| crystal | system | functional | remark | result |
|---|---|---|---|---|
| zero-bias junction of FE Hf0.5Zr0.5O2(001) (Pca2_1) with Ti-terminated TiN(111) on both sides | 8 cation planes thick, ordered alloy, rock-salt TiN strained to fit the film, abrupt single-domain model, polarization counted from cubic fluorite, polarized from bottom to top, with one added H atom in the bottom electrode, one per 79 Å², neutral cell, planes counted from the interface that the polarization points away from | r2SCAN+rVV10 | not checked against measurements; the film became distorted at an interface | density of states at the Fermi level in cation plane 7 0.059 per eV per cation; density of states at the Fermi level in cation plane 8 0.32 per eV per cation |
| zero-bias junction of FE Hf0.5Zr0.5O2(001) (Pca2_1) with O-terminated RuO2(100) on both sides | 10 cation planes thick, ordered alloy, rutile RuO2 strained to fit the film, abrupt single-domain model, polarization counted from cubic fluorite, planes counted from the interface that the polarization points away from | r2SCAN+rVV10 | not checked against measurements | density of states at the Fermi level in cation plane 7 1.2e-05 per eV per cation; density of states at the Fermi level in cation plane 8 0.00016 per eV per cation; density of states at the Fermi level in cation plane 9 0.0024 per eV per cation; density of states at the Fermi level in cation plane 10 0.047 per eV per cation |